triclinic Zr14Hf5ScLiO39 [P1] by r2SCAN -> energy of formation -3.66 eV per atom
tetragonal iron zirconium ruthenium telluride FeZr4Ru3Te4 [I-42m] by r2SCAN+rVV10 -> energy of formation -0.73 eV per atom
orthorhombic chromium titanium oxide CrTi2O6 [Cmmm] by r2SCAN -> energy of formation -2.91 eV per atom
trigonal indium tin niobium sulfide InSnNb2S4 [P3m1] by r2SCAN -> energy of formation -0.94 eV per atom
rhombohedral magnesium manganese oxide Mg2Mn3O8 [R-3m] by r2SCAN -> energy of formation -2.33 eV per atom
orthorhombic Mo-Ir-Pt compound MoIrPt7 [Fmm2] by r2SCAN -> energy of formation -0.18 eV per atom
cubic niobium vanadium oxide Nb6V2O7 [Fm-3m] by r2SCAN -> energy of formation -1.71 eV per atom
monoclinic Co8TeO32S7 [Pm] by r2SCAN+U -> energy of formation -1.48 eV per atom
cubic lithium cobalt germanide LiCo2Ge [Fm-3m] by r2SCAN -> energy of formation -0.07 eV per atom
tetragonal mercury tin selenide Hg2SnSe4 [I-4] by r2SCAN+rVV10 -> energy of formation -0.32 eV per atom
Hf3ZnC2Bi [P2/m] by r2SCAN -> energy of formation -0.72 eV per atom
orthorhombic Sc2YBa3Li3O9 [C2221] by r2SCAN+rVV10 -> energy of formation -3.13 eV per atom